DFT results

α-cristobalite SiO2(101) with 4.9 single silanols per nm², band of the O-H stretch of weakly hydrogen-bonded OH bonded to Si (one mode per cell) at the reacting site after the step O-H* + SiH3(NiPr2) → O-SiH3* + HNiPr2, 1.6 nm² cell by r²SCAN+rVV10 (remark: the product may have lower forms) => bond length averaged over the stretching bonds 0.964 Å, bond-parallel Cartesian force constant k$_{∥}$ between the two bonded atoms 49.2 eV/Å², H···O hydrogen-bond length 2.46 Å
bare Si(100), with buckled dimers (p(2×2)), band of the symmetric C-H stretch of CH3 bonded to C (4 modes per cell) at the reacting site after the step Hf(NEtMe)4 → Hf(NEtMe)3* + NEtMe*, 1.2 nm² cell by r²SCAN+rVV10 (remark: the product may have lower forms) => bond length averaged over the stretching bonds 1.094 Å, bond-parallel Cartesian force constant k$_{∥}$ between the two bonded atoms 29.5 eV/Å²